Relaxed structures from a DFT study of an As vacancy near the interface of Al2O3 on As-terminated In0.5Ga0.5As(001)

They can include metastable forms and reference structures, such as a clean host or a free molecule. Learned potentials proposed many of the starting structures, and made any amorphous part.

A periodic cell (Al58As55Ga24H4In24O81, charge +3), relaxed in r2SCAN:
246
Lattice="11.849 0 0 0 11.7451 0 -0.5169 -0.4714 31.2563" pbc="T T T"
As 0.853 0.712 0.242
As 8.007 2.126 0.198
As 4.175 4.764 0.249
As 8.113 7.829 0.269
H 5.283 5.796 0.402
As 10.667 4.939 0.478
As 0.71 6.59 0.595
As 9.616 9.778 0.63
As 3.418 9.366 0.673
In 11.808 2.801 1.547
In 5.771 8.798 1.56
Ga 2.623 11.507 1.614
Ga 8.543 0.072 1.746
In 5.755 2.97 1.675
Ga 2.658 5.775 1.948
Ga 9 6.024 1.898
In 11.694 8.706 1.918
As 4.102 1.358 2.992
As 10.091 1.457 3.111
As 7.396 4.469 3.109
As 4.206 7.259 3.207
As 7.257 10.242 3.195
As 1.427 4.155 3.29
As 1.401 10.203 3.346
As 10.132 7.376 3.535
In 5.653 -0.018 4.614
Ga 8.7 2.897 4.569
In 11.583 -0.047 4.671
Ga 2.859 2.781 4.66
In 11.726 5.701 4.742
In 5.73 5.77 4.686
Ga 2.82 8.701 4.685
Ga 8.642 8.834 4.766
As 1.423 1.373 6.12
As 7.322 1.424 6.058
As 10.031 4.302 6.145
As 4.139 10.223 6.141
As 4.169 4.269 6.153
As 1.455 7.239 6.15
As 7.288 7.295 6.153
As 10.032 10.26 6.199
Ga 2.761 -0.081 7.583
Ga 8.661 -0.011 7.577
In 5.774 2.841 7.605
In 11.681 2.858 7.575
Ga 2.8 5.771 7.572
Ga 8.682 5.827 7.565
In 11.666 8.722 7.566
In 5.726 8.768 7.626
As 10.051 1.413 9.043
As 1.404 10.204 9.048
As 4.141 1.385 9.06
As 1.415 4.352 9.056
As 7.333 4.363 9.058
As 4.131 7.248 9.052
As 10.044 7.282 9.052
As 7.341 10.25 9.077
In 5.732 -0.061 10.536
In 11.638 -0.077 10.476
Ga 2.796 2.888 10.473
Ga 8.716 2.903 10.468
In 5.715 5.801 10.523
In 11.623 5.794 10.492
Ga 2.768 8.724 10.466
Ga 8.703 8.771 10.516
As 1.384 1.446 11.912
As 1.35 7.309 11.942
As 7.339 1.478 11.962
As 4.135 4.314 12.029
As 10.072 4.293 11.995
As 7.314 7.288 11.967
As 4.165 10.137 11.954
As 10.089 10.235 12.022
Ga 2.775 -0.058 13.215
Ga 2.701 5.836 13.337
Ga 8.671 5.783 13.347
Ga 8.714 0.034 13.377
In -0.159 2.853 13.471
In 5.81 2.91 13.519
In 5.761 8.725 13.504
In -0.165 8.757 13.502
As 4.13 1.252 14.784
As 9.98 7.211 14.837
As 7.414 10.323 14.84
As 4.02 7.225 14.858
As 1.534 10.352 14.871
As 10.063 1.466 15.019
As 1.329 4.448 14.954
As 7.359 4.477 15.012
Ga 3.096 3.102 15.899
In 11.363 11.295 16.207
Ga 8.75 8.804 16.267
Ga 2.912 8.874 16.313
In 5.667 -0.192 16.365
In 5.579 5.853 16.433
Ga 8.689 2.991 16.471
In 11.507 5.878 16.474
As 0.794 8.02 17.505
As 6.626 8.009 17.537
As 4.634 3.662 17.618
H 8.431 0.351 17.723
As 7.314 1.386 17.729
As 10.663 9.485 17.926
As 4.741 9.607 17.907
As 10.047 4.495 18.189
H 1.08 7.744 18.966
Al 3.084 3.958 19.355
O 0.086 1.977 19.772
Al -0.113 3.783 19.831
O 1.482 4.643 19.751
O 6.908 5.809 19.8
O 9.667 11.395 19.79
Al 8.663 5.559 19.945
Al 6.968 7.758 19.933
Al 7.445 1.688 20.152
O 2.889 2.35 20.2
O 7.001 9.528 20.248
Al 10.423 1.081 20.31
O 9.092 2.324 20.331
O 4.551 0.239 20.378
O 8.816 7.346 20.377
O 3.865 5.071 20.589
Al 8.38 10.611 20.588
O 6.074 2.696 20.744
Al 5.679 10.73 20.67
Al 1.458 1.367 20.768
Al 4.493 1.852 20.807
O 7.166 0.111 20.946
Al 5.522 5.659 20.876
O 0.96 -0.229 21.14
Al 2.178 5.773 21.08
O 5.501 7.424 21.112
O 2.674 7.464 21.419
O 8.844 4.739 21.532
O 11.245 3.842 21.575
O 0.417 6.368 21.573
Al 9.803 8.086 21.673
O 11.473 8.793 21.87
O 9.094 9.714 21.947
Al 9.476 3.023 22.008
Al 4.192 8.242 22.034
O 10.5 1.244 22.068
O 4.775 9.958 22.063
Al 0.537 10.341 22.299
O 1.399 2.165 22.4
O 6.321 5.021 22.372
Al 1.105 7.84 22.354
O 4.328 2.62 22.507
Al 6.218 3.214 22.498
O 1.975 4.75 22.595
O 7.865 2.423 22.681
Al 0.159 5.03 22.655
Al 8.025 5.612 22.819
Al 2.711 3.218 22.926
O 9.116 7.048 23.008
O 1.876 9.429 22.981
Al -0.235 1.989 23.151
Al 9.612 10.357 23.475
Al 4.786 10.925 23.623
O 5.93 0.709 23.742
O 4.048 7.691 23.74
O 11.288 10.792 23.713
O 10.294 3.029 23.765
Al 7.573 1.304 24.012
O 8.483 -0.209 24.091
O 1.19 7.36 24.069
O 3.575 0.5 24.225
O 6.052 3.194 24.308
O 8.355 4.747 24.346
O -0.385 5.227 24.354
O 6.089 9.932 24.426
Al 4.705 1.882 24.496
O 6.945 6.733 24.537
O 0.48 1.374 24.646
Al 2.518 8.609 24.554
O 2.97 3.193 24.723
Al 8.66 7.409 24.735
O 8.933 9.165 24.65
Al 5.214 7.081 24.894
O 3.741 9.936 24.872
Al 9.994 4.321 24.971
Al 6.633 4.77 25.055
Al 7.643 10.284 25.069
Al -0.026 -0.197 25.235
O 4.908 5.377 25.273
Al 0.706 6.269 25.362
Al 1.606 2.292 25.629
Al 3.053 -0.354 25.759
O 7.921 1.654 25.769
O 1.35 10.695 25.849
Al 3.462 4.575 25.904
O 2.286 5.806 26.004
O 9.588 6.773 26.015
Al 5.266 9.754 26.053
O 4.938 1.999 26.294
O 2.197 8.384 26.307
O 10.518 0.256 26.367
O 5.2 8.018 26.381
O 0.805 3.463 26.522
O 9.831 3.502 26.52
O 2.517 1.154 26.553
Al 9.513 1.736 26.633
Al 6.578 2.406 26.704
O 6.816 4.175 26.704
O 7.056 10.078 26.671
O 4.445 11.046 26.934
O 0.212 6.811 26.965
O 11.095 9.298 27.195
Al 1.096 9.516 27.307
Al 10.434 7.599 27.358
O 3.447 3.808 27.523
Al 2.053 6.946 27.545
Al 3.552 2.002 27.724
Al 10.697 10.916 27.875
Al 5.143 7.587 28.129
Al 1.057 3.597 28.224
O 6.932 1.992 28.347
Al 6.74 4.882 28.328
O 3.779 6.484 28.27
O 8.6 8.367 28.259
Al 7.775 9.917 28.283
O 0.525 11.126 28.331
O 9.401 1.919 28.403
Al 9.677 3.71 28.383
O 6.576 6.618 28.473
O 9.085 11.119 28.539
O 1.75 8.46 28.66
Al 4.803 11.149 28.717
O 1.917 2.119 28.816
O 8.43 4.905 28.809
O 1.627 5.285 28.789
O 11.311 4.061 28.877
O 10.342 6.719 28.938
O 4.684 9.134 28.851
O 4.554 1.277 28.99
Al 3.596 4.871 29.043
O 6.625 11.081 29.048
Al 8.013 0.767 29.164
O 5.434 4.07 29.185
Al 8.466 6.819 29.18
O 3.008 11.037 29.243
Al 1.566 0.412 29.419
Al -0.129 5.709 29.502
Al 3.016 9.277 29.623
Al 5.778 2.351 29.696
H 9.544 9.512 30.459

A periodic cell (Al58As55Ga24H4In24O81, charge +2, net moment 1 μB), relaxed in r2SCAN:
246
Lattice="11.849 0 0 0 11.7451 0 -0.5169 -0.4714 31.2563" pbc="T T T"
As 0.856 0.72 0.242
As 8 2.13 0.18
As 4.175 4.769 0.243
As 8.112 7.834 0.266
H 5.284 5.801 0.39
As 10.675 4.951 0.477
As 0.717 6.605 0.592
As 9.618 9.784 0.627
As 3.418 9.372 0.67
In 11.812 2.81 1.552
In 5.769 8.804 1.569
Ga 2.624 11.513 1.618
Ga 8.546 0.08 1.746
In 5.757 2.978 1.679
Ga 2.663 5.783 1.949
Ga 9.003 6.032 1.897
In 11.695 8.714 1.926
As 4.105 1.364 2.996
As 10.093 1.465 3.113
As 7.4 4.477 3.111
As 4.209 7.264 3.214
As 7.261 10.251 3.197
As 1.433 4.165 3.293
As 1.403 10.212 3.352
As 10.134 7.381 3.539
In 5.658 -0.009 4.626
Ga 8.703 2.905 4.58
In 11.587 -0.035 4.684
Ga 2.861 2.789 4.671
In 5.736 5.778 4.698
Ga 2.824 8.709 4.698
In 11.732 5.71 4.755
Ga 8.647 8.842 4.777
As 1.426 1.384 6.132
As 7.326 1.434 6.068
As 4.144 10.231 6.149
As 4.174 4.275 6.16
As 10.036 4.31 6.154
As 1.46 7.248 6.162
As 7.293 7.305 6.163
As 10.037 10.268 6.208
Ga 2.766 -0.073 7.601
Ga 8.668 -0.002 7.595
In 5.776 2.848 7.625
In 11.685 2.869 7.6
Ga 2.805 5.776 7.591
Ga 8.69 5.836 7.583
In 11.673 8.733 7.588
In 5.733 8.78 7.646
As 4.144 1.391 9.076
As 10.058 1.418 9.061
As 1.42 4.361 9.076
As 7.339 4.371 9.069
As 4.137 7.255 9.062
As 10.053 7.29 9.067
As 1.412 10.213 9.066
As 7.346 10.264 9.092
In 11.649 -0.066 10.51
Ga 2.791 2.885 10.504
Ga 8.718 2.911 10.492
In 5.722 5.81 10.543
In 11.637 5.812 10.527
Ga 2.775 8.724 10.492
Ga 8.719 8.79 10.538
In 5.74 -0.048 10.566
As 1.392 1.446 11.951
As 7.351 1.483 11.986
As 4.138 4.323 12.038
As 10.083 4.298 12.008
As 1.347 7.338 11.974
As 7.326 7.301 11.974
As 4.175 10.14 11.969
As 10.097 10.245 12.045
Ga 2.758 -0.097 13.265
Ga 8.752 0.061 13.427
Ga 2.7 5.847 13.352
Ga 8.686 5.799 13.359
In -0.196 2.823 13.517
In 5.814 2.919 13.534
In 5.779 8.736 13.527
In -0.151 8.809 13.57
As 4.139 1.248 14.783
As 9.993 7.226 14.849
As 1.328 4.444 14.946
As 4.029 7.236 14.867
As 7.438 10.324 14.857
As 1.495 10.394 14.942
As 7.364 4.493 15.011
As 10.122 1.386 15.083
Ga 3.071 3.075 15.907
Ga 2.905 8.893 16.305
Ga 8.83 8.858 16.301
In 5.676 -0.194 16.366
Ga 8.729 2.97 16.396
In 5.585 5.866 16.444
In 11.526 5.888 16.48
In -0.117 -0.104 16.696
As 0.811 8.021 17.516
As 6.641 8.022 17.532
As 4.627 3.666 17.609
H 8.432 0.365 17.704
As 7.323 1.408 17.691
As 4.752 9.613 17.922
As 10.684 9.48 17.961
As 10.054 4.484 18.175
H 1.129 7.7 18.963
Al 3.079 3.954 19.341
O 0.082 1.98 19.788
Al -0.118 3.779 19.825
O 1.478 4.639 19.751
O 6.902 5.78 19.789
O 9.649 11.389 19.787
Al 8.661 5.536 19.917
Al 6.961 7.736 19.917
Al 7.437 1.676 20.106
O 2.889 2.354 20.2
Al 10.42 1.07 20.289
O 9.082 2.309 20.32
O 6.991 9.499 20.256
O 4.506 0.228 20.411
O 8.798 7.316 20.377
O 3.859 5.057 20.592
Al 8.358 10.597 20.567
Al 5.641 10.701 20.611
Al 1.464 1.353 20.748
O 6.074 2.684 20.737
Al 4.49 1.849 20.8
O 7.133 0.097 20.89
Al 5.52 5.637 20.864
O 0.951 -0.237 21.134
Al 2.172 5.764 21.071
O 5.496 7.398 21.108
O 2.665 7.455 21.418
O 8.849 4.715 21.51
O 11.249 3.824 21.585
O 0.409 6.36 21.568
Al 9.793 8.08 21.646
O 11.461 8.783 21.869
O 9.082 9.705 21.932
Al 9.47 2.998 21.992
Al 4.192 8.223 22.021
O 4.765 9.937 22.045
O 10.49 1.235 22.055
Al 1.095 7.832 22.345
Al 0.524 10.332 22.286
O 1.407 2.15 22.388
O 6.327 5.01 22.367
O 4.333 2.617 22.508
Al 6.223 3.201 22.489
O 1.97 4.745 22.593
Al 0.156 5.025 22.649
O 7.864 2.411 22.681
Al 8.038 5.594 22.786
Al 2.709 3.212 22.908
O 9.11 7.038 22.996
O 1.861 9.422 22.977
Al -0.235 1.992 23.121
Al 9.603 10.343 23.458
Al 4.779 10.916 23.593
O 5.927 0.699 23.736
O 4.038 7.685 23.734
O 11.277 10.782 23.704
O 10.285 3.011 23.761
Al 7.571 1.291 24.004
O 8.476 -0.223 24.084
O 1.182 7.35 24.063
O 3.571 0.496 24.209
O 6.054 3.189 24.304
O 8.355 4.752 24.331
O -0.392 5.218 24.349
O 6.077 9.921 24.41
Al 4.701 1.878 24.475
Al 2.51 8.603 24.54
O 0.471 1.373 24.626
O 6.933 6.729 24.553
O 8.924 9.151 24.637
O 2.958 3.192 24.71
Al 8.653 7.394 24.722
Al 5.202 7.077 24.89
O 3.73 9.934 24.858
Al 9.988 4.307 24.952
Al 6.628 4.777 25.034
Al 7.633 10.267 25.052
Al -0.035 -0.196 25.216
O 4.896 5.371 25.26
Al 0.696 6.263 25.354
Al 1.596 2.289 25.611
Al 3.045 -0.355 25.741
O 7.917 1.648 25.759
O 1.339 10.698 25.841
Al 3.451 4.569 25.889
O 2.277 5.802 26.001
O 9.581 6.776 26.011
Al 5.253 9.752 26.035
O 4.928 1.998 26.279
O 2.187 8.384 26.296
O 10.515 0.256 26.357
O 5.181 8.018 26.376
O 2.509 1.153 26.538
O 0.795 3.456 26.512
O 9.821 3.501 26.509
Al 9.507 1.734 26.62
Al 6.57 2.412 26.68
O 6.811 4.181 26.687
O 7.045 10.071 26.656
O 4.434 11.043 26.921
O 0.206 6.809 26.959
O 11.088 9.296 27.189
Al 1.089 9.518 27.296
Al 10.428 7.597 27.351
O 3.439 3.807 27.511
Al 2.045 6.948 27.534
Al 3.546 2.001 27.706
Al 10.69 10.916 27.863
Al 5.132 7.588 28.122
Al 1.048 3.594 28.213
O 6.923 1.995 28.326
Al 6.732 4.883 28.312
O 3.767 6.485 28.266
O 8.591 8.369 28.256
Al 7.766 9.918 28.267
O 0.516 11.127 28.327
O 9.394 1.918 28.39
Al 9.667 3.709 28.368
O 6.566 6.619 28.466
O 9.076 11.119 28.523
O 1.745 8.463 28.65
Al 4.794 11.149 28.703
O 1.91 2.116 28.804
O 8.421 4.905 28.799
O 1.618 5.277 28.785
O 4.676 9.135 28.846
O 11.3 4.057 28.866
O 10.335 6.717 28.932
O 4.547 1.277 28.975
Al 3.585 4.869 29.033
O 6.617 11.082 29.031
Al 8.004 0.769 29.147
O 5.426 4.07 29.17
Al 8.458 6.821 29.176
O 3 11.038 29.235
Al 1.559 0.412 29.412
Al -0.141 5.703 29.503
Al 3.009 9.278 29.618
Al 5.772 2.352 29.678
H 9.55 9.516 30.457

A periodic cell (Al58As55Ga24H4In24O81, charge +3), relaxed in r2SCAN:
246
Lattice="11.849 0 0 0 11.7451 0 -0.5169 -0.4714 31.2563" pbc="T T T"
As 0.88 0.72 0.227
As 7.969 2.078 0.261
As 4.153 4.735 0.261
As 8.113 7.771 0.26
As 10.684 4.907 0.435
H 5.268 5.757 0.423
As 0.714 6.567 0.549
As 9.604 9.726 0.641
As 3.45 9.361 0.658
In 11.813 2.784 1.544
In 5.79 8.758 1.55
Ga 2.636 11.493 1.596
In 5.733 2.959 1.704
Ga 8.533 0.033 1.754
Ga 2.643 5.758 1.944
Ga 9.008 5.986 1.871
In 11.692 8.668 1.909
As 4.095 1.334 3.008
As 10.094 1.43 3.106
As 7.4 4.451 3.112
As 4.2 7.241 3.201
As 7.254 10.207 3.205
As 1.419 4.141 3.294
As 1.403 10.181 3.323
As 10.135 7.332 3.525
In 5.655 -0.042 4.62
Ga 8.702 2.873 4.563
In 11.591 -0.068 4.66
Ga 2.853 2.766 4.663
In 5.731 5.759 4.683
Ga 2.819 8.687 4.674
In 11.725 5.679 4.755
Ga 8.651 8.803 4.757
As 1.418 1.356 6.122
As 7.322 1.406 6.06
As 4.133 10.206 6.143
As 4.168 4.257 6.152
As 10.024 4.281 6.152
As 1.455 7.228 6.151
As 7.289 7.279 6.155
As 10.035 10.24 6.192
Ga 2.759 -0.093 7.585
Ga 8.664 -0.029 7.573
In 5.772 2.828 7.603
In 11.678 2.841 7.578
Ga 2.8 5.76 7.572
Ga 8.679 5.811 7.567
In 11.666 8.71 7.566
In 5.726 8.755 7.624
As 10.046 1.399 9.049
As 4.137 1.376 9.063
As 1.41 4.342 9.057
As 7.326 4.353 9.063
As 4.129 7.238 9.056
As 10.039 7.274 9.055
As 1.401 10.194 9.053
As 7.338 10.239 9.078
In 5.73 -0.07 10.536
In 11.636 -0.084 10.481
Ga 2.792 2.882 10.475
Ga 8.71 2.895 10.469
In 5.711 5.795 10.53
In 11.619 5.787 10.494
Ga 2.765 8.714 10.468
Ga 8.698 8.763 10.519
As 1.38 1.443 11.919
As 1.344 7.303 11.948
As 7.33 1.476 11.964
As 4.126 4.312 12.037
As 10.061 4.293 12
As 7.306 7.286 11.979
As 4.162 10.127 11.958
As 10.083 10.232 12.027
Ga 2.773 -0.064 13.215
Ga 2.693 5.835 13.348
Ga 8.707 0.035 13.378
Ga 8.662 5.782 13.358
In -0.167 2.854 13.472
In 5.802 2.909 13.521
In 5.752 8.721 13.52
In -0.173 8.752 13.505
As 4.127 1.245 14.787
As 9.972 7.213 14.85
As 7.406 10.332 14.845
As 4.009 7.219 14.88
As 1.525 10.352 14.874
As 10.051 1.477 15.021
As 1.31 4.452 14.967
As 7.346 4.474 15.025
Ga 3.072 3.089 15.888
In 11.345 11.299 16.194
Ga 8.732 8.808 16.269
Ga 2.901 8.882 16.321
In 5.682 -0.168 16.385
Ga 8.677 2.996 16.486
In 5.567 5.84 16.458
In 11.491 5.885 16.499
As 0.776 8.037 17.525
As 6.612 8.017 17.541
As 4.611 3.612 17.62
H 8.455 0.362 17.756
As 7.336 1.392 17.772
As 10.647 9.507 17.933
As 4.735 9.623 17.908
As 10.018 4.518 18.218
H 1.057 7.766 18.989
Al 3.067 3.999 19.335
O 0.079 1.95 19.749
O 1.462 4.67 19.705
Al -0.122 3.798 19.816
O 6.911 5.85 19.8
O 9.661 -0.29 19.851
Al 6.969 7.802 19.938
Al 8.657 5.618 20.004
Al 7.451 1.733 20.208
O 6.99 9.572 20.235
O 4.491 0.275 20.333
O 2.813 2.381 20.265
Al 10.396 1.132 20.411
Al 1.509 1.215 20.45
O 9.106 2.385 20.392
O 8.816 7.405 20.397
O 3.855 5.133 20.513
Al 8.361 10.644 20.612
Al 5.645 10.768 20.641
O 6.045 2.734 20.71
Al 4.473 1.882 20.812
O 7.128 0.143 20.945
Al 5.51 5.7 20.858
Al 2.171 5.837 21.02
O 5.498 7.465 21.089
O 1.122 -0.168 21.297
O 2.675 7.513 21.399
O 11.24 3.854 21.544
O 8.779 4.857 21.621
O 0.415 6.391 21.558
Al 9.862 8.129 21.673
O -0.32 8.849 21.864
O 9.114 9.744 21.949
Al 9.422 3.178 22.031
Al 4.199 8.269 22.028
O 4.766 9.989 22.041
O 10.595 1.218 22.143
O 6.251 5.06 22.373
Al 1.12 7.842 22.38
Al 0.589 10.362 22.398
O 4.309 2.673 22.459
Al 6.182 3.263 22.468
O 2.025 4.811 22.506
O 7.818 2.451 22.617
Al 0.194 5.015 22.626
Al 7.918 5.801 22.916
Al 2.786 3.369 23.043
O 9.289 7.081 23.017
O 1.9 9.405 23.044
Al 11.447 2.011 23.407
O 1.32 2.471 23.356
Al 9.62 10.445 23.458
Al 4.79 10.933 23.611
O 5.894 0.715 23.706
O 10.124 3.137 23.743
O 4.109 7.685 23.726
O 11.309 10.79 23.767
O 8.462 -0.134 24.03
Al 7.512 1.368 23.992
O 1.267 7.281 24.07
O 3.551 0.489 24.16
O 7.064 7.026 24.209
O 6.085 3.113 24.288
O -0.357 5.196 24.321
O 8.266 4.836 24.417
O 6.109 9.98 24.436
Al 4.673 1.874 24.518
Al 2.576 8.549 24.576
Al 8.764 7.538 24.679
O 8.992 9.281 24.689
O 3.29 3.299 24.751
Al 5.386 7.142 24.81
O 3.749 9.934 24.864
O -0.011 1.408 25.024
Al 9.952 4.424 24.993
Al 6.662 4.549 25.149
Al 7.661 10.377 25.086
Al 1.534 2.354 25.316
O 5.13 5.442 25.312
Al 0.846 6.098 25.33
Al -0.149 -0.277 25.384
Al 3.005 -0.342 25.706
O 7.909 1.609 25.781
Al 3.64 4.619 25.944
O 9.614 6.74 25.949
O 1.321 10.7 25.888
O 2.486 5.875 25.967
Al 5.267 9.79 26.053
O 2.472 1.255 26.334
O 4.969 1.898 26.307
O 0.983 3.65 26.306
O 5.305 8.032 26.341
O 2.224 8.403 26.328
O 10.3 0.008 26.458
O 9.847 3.459 26.482
Al 9.534 1.661 26.61
O 7.05 10.191 26.688
Al 6.586 2.247 26.803
O 6.815 4.013 26.789
O 0.301 6.687 26.902
O 4.381 11.063 26.919
O 11.113 9.187 27.229
Al 10.571 7.468 27.266
Al 1.11 9.504 27.333
O 3.529 3.803 27.531
Al 2.124 6.94 27.522
Al 3.503 1.981 27.613
Al 1.095 3.617 28.046
Al 10.609 10.764 27.968
Al 5.194 7.561 28.083
Al 9.692 3.665 28.342
O 3.825 6.467 28.271
O 8.449 8.379 28.318
Al 7.685 9.931 28.333
O 0.453 11.071 28.346
O 9.389 1.883 28.378
Al 6.753 4.793 28.385
O 6.585 6.531 28.445
O 6.914 1.925 28.454
O 1.854 2.08 28.654
O 11.349 4.041 28.748
O 1.666 5.257 28.746
O 1.749 8.406 28.668
O 9.045 11.051 28.718
Al 4.747 11.158 28.697
O 8.458 4.862 28.798
O 4.681 9.106 28.796
O 10.349 6.688 28.859
O 4.469 1.277 28.953
Al 3.614 4.851 29.054
Al 8.45 6.802 29.13
O 6.544 11.086 29.093
O 2.954 10.996 29.2
Al 8.017 0.736 29.251
O 5.441 4.032 29.263
Al 1.524 0.401 29.364
Al -0.108 5.665 29.445
Al 3.028 9.235 29.6
Al 5.698 2.293 29.739
H 9.538 9.443 30.474

A periodic cell (Al58As55Ga24H4In24O81, charge -1), relaxed in r2SCAN:
246
Lattice="11.849 0 0 0 11.7451 0 -0.5169 -0.4714 31.2563" pbc="T T T"
As 0.937 0.769 0.243
As 7.931 2.074 0.193
As 4.166 4.764 0.23
H 5.282 5.791 0.341
As 8.131 7.787 0.257
As 10.764 4.987 0.43
As 0.786 6.66 0.524
As 3.492 9.411 0.646
As 9.629 9.748 0.631
In 0.015 2.841 1.558
In 5.822 8.788 1.576
Ga 2.689 11.538 1.618
In 5.77 3.017 1.709
Ga 8.56 0.069 1.751
Ga 2.694 5.812 1.944
Ga 9.053 6.038 1.874
In 11.729 8.725 1.933
As 4.151 1.382 3.033
As 10.131 1.476 3.105
As 7.452 4.499 3.123
As 4.249 7.278 3.227
As 7.295 10.251 3.22
As 1.47 4.202 3.309
As 1.452 10.234 3.348
As 10.183 7.371 3.541
Ga 8.754 2.919 4.607
In 5.716 0.011 4.673
In 11.648 0 4.707
Ga 2.901 2.821 4.705
In 5.793 5.81 4.735
Ga 2.87 8.737 4.725
In -0.069 5.734 4.811
Ga 8.705 8.851 4.801
As 7.381 1.462 6.108
As 1.476 1.423 6.174
As 4.226 4.3 6.192
As 10.081 4.326 6.194
As 1.512 7.281 6.203
As 7.346 7.336 6.206
As 4.193 10.253 6.187
As 10.097 10.29 6.225
Ga 8.739 0.024 7.649
Ga 2.828 -0.036 7.664
In -0.115 2.904 7.679
In 5.824 2.875 7.69
Ga 2.858 5.804 7.653
Ga 8.74 5.862 7.652
In -0.12 8.772 7.656
In 5.787 8.813 7.717
As 10.118 1.441 9.127
As 1.469 4.403 9.146
As 7.383 4.403 9.129
As 4.188 7.282 9.119
As 10.111 7.323 9.126
As 1.465 10.263 9.12
As 7.411 10.305 9.144
As 4.211 1.412 9.152
In -0.119 -0.012 10.621
Ga 2.835 2.907 10.6
Ga 8.767 2.943 10.581
In 5.761 5.835 10.638
In -0.149 5.873 10.642
Ga 2.825 8.765 10.569
Ga 8.786 8.841 10.628
In 5.842 -0.001 10.684
As 7.383 7.343 12.031
As 4.258 10.154 12.027
As 1.455 1.488 12.071
As 7.437 1.54 12.112
As 10.137 4.334 12.078
As 4.166 4.358 12.114
As 1.395 7.427 12.079
As 10.154 10.312 12.135
Ga 2.909 -0.051 13.369
Ga 8.736 5.846 13.451
Ga 2.69 5.853 13.471
Ga 8.893 0.174 13.613
In 5.856 8.761 13.638
In -0.162 2.89 13.672
In 5.811 2.942 13.66
In -0.118 8.896 13.719
As 4.127 1.362 14.905
As 4.114 7.21 14.926
As 7.522 10.376 14.93
As 10.02 7.292 14.955
As 1.619 10.451 15.045
As 1.423 4.445 15.067
As 7.404 4.524 15.069
As 10.354 1.355 15.314
Ga 2.966 8.853 16.346
In 5.696 -0.132 16.364
Ga 2.468 2.556 16.433
Ga 8.823 2.98 16.388
Ga 8.95 8.977 16.449
In -0.267 5.885 16.502
In 5.553 5.755 16.575
In 0.903 0.066 17.263
As 6.684 8.019 17.496
As 4.509 3.547 17.605
As 0.874 8.03 17.56
H 8.461 0.412 17.695
As 7.365 1.462 17.691
As 4.811 9.638 17.917
As 10.887 9.657 18
As 10.029 4.518 18.217
H 1.265 7.674 18.983
Al 2.966 3.88 19.295
O 1.375 4.589 19.726
O 9.53 11.443 19.711
O -0.048 1.857 19.84
Al -0.177 3.654 19.815
O 6.869 5.812 19.784
Al 1.499 0.842 19.883
Al 8.633 5.639 19.933
Al 6.904 7.754 19.886
Al 7.396 1.681 20.11
O 2.692 2.288 20.208
O 4.414 0.237 20.28
O 6.917 9.495 20.255
Al 10.347 0.992 20.434
O 8.751 7.403 20.385
O 9.071 2.267 20.488
O 3.774 5.05 20.518
Al 8.27 10.597 20.489
Al 5.538 10.695 20.496
Al 4.377 1.866 20.668
O 6 2.683 20.668
O 7.039 0.094 20.835
Al 5.434 5.641 20.797
Al 2.103 5.746 20.988
O 5.406 7.405 21.038
O 1.101 -0.182 21.242
O 2.598 7.425 21.382
O 11.144 3.718 21.573
O 8.733 4.888 21.574
O 0.337 6.31 21.557
Al 9.818 8.182 21.62
O -0.333 8.817 21.818
O 9.111 9.816 21.848
Al 9.277 3.24 21.98
Al 4.115 8.222 21.968
O 4.682 9.942 21.969
O 10.463 0.701 22.233
O 6.197 5.039 22.346
Al 1.048 7.771 22.346
Al 0.626 10.326 22.318
O 4.254 2.604 22.398
Al 6.081 3.237 22.399
O 1.938 4.715 22.491
O 7.724 2.497 22.613
Al 0.129 4.918 22.583
Al 2.683 3.226 22.918
Al 7.878 5.829 22.865
O 9.253 7.092 22.957
O 1.899 9.324 23
Al 9.716 10.824 23.149
Al 11.376 1.816 23.284
O 1.216 2.377 23.351
Al 4.745 10.901 23.515
O 10.038 2.939 23.648
O 5.836 0.692 23.687
O 4.065 7.646 23.69
O 11.377 10.668 23.768
O 8.432 -0.05 23.964
Al 7.429 1.401 23.956
O 3.493 0.445 24.106
O 1.2 7.227 24.053
O 7.048 6.998 24.182
O 6.005 3.097 24.255
O 8.25 4.788 24.344
O 11.402 5.098 24.281
O 6.093 9.956 24.333
Al 4.596 1.852 24.44
Al 2.544 8.496 24.526
O 9.026 9.359 24.513
Al 8.777 7.639 24.589
O 3.211 3.25 24.661
Al 5.363 7.13 24.753
O 3.725 9.897 24.82
Al 9.898 4.246 24.858
Al 7.686 10.367 24.918
O -0.125 1.331 24.987
Al 6.619 4.551 25.057
Al 1.43 2.296 25.245
O 5.076 5.432 25.26
Al 0.769 6.026 25.283
Al -0.19 -0.37 25.354
Al 2.977 -0.376 25.65
O 7.854 1.607 25.749
Al 3.582 4.572 25.836
O 2.417 5.819 25.927
O 9.531 6.875 25.932
O 1.3 10.678 25.915
Al 5.283 9.79 25.952
O 2.414 1.225 26.275
O 4.905 1.888 26.253
O 0.91 3.598 26.257
O 5.298 8.031 26.291
O 2.191 8.368 26.293
O 10.261 -0.057 26.443
O 9.809 3.396 26.402
Al 9.497 1.592 26.533
O 7.073 10.2 26.56
Al 6.524 2.256 26.733
O 6.773 4.022 26.714
O 0.255 6.644 26.863
O 4.375 11.038 26.854
Al 10.547 7.46 27.224
O 11.105 9.166 27.248
Al 1.096 9.483 27.32
Al 3.455 1.968 27.531
O 3.477 3.788 27.455
Al 2.079 6.91 27.459
Al 1.041 3.594 27.992
Al 5.159 7.549 28.023
Al 10.578 10.742 27.958
Al 9.639 3.635 28.236
O 3.783 6.453 28.217
Al 7.649 9.948 28.225
O 9.341 1.855 28.308
Al 6.712 4.775 28.318
O 8.366 8.392 28.332
O 6.865 1.944 28.393
O 6.543 6.512 28.42
O 0.409 11.061 28.369
O 1.812 2.066 28.606
O 1.737 8.381 28.644
Al 4.71 11.147 28.621
O 11.284 4.016 28.687
O 8.419 4.829 28.744
O 1.62 5.208 28.721
O 9.008 11.042 28.696
O 10.297 6.679 28.825
O 4.657 9.086 28.762
O 4.418 1.268 28.889
Al 3.562 4.831 28.981
O 6.506 11.099 28.987
Al 8.4 6.8 29.087
O 2.924 10.974 29.139
Al 7.971 0.739 29.174
O 5.389 4.02 29.193
Al 1.505 0.394 29.332
Al -0.192 5.621 29.447
Al 3.017 9.218 29.569
Al 5.647 2.283 29.676
H 9.561 9.456 30.462
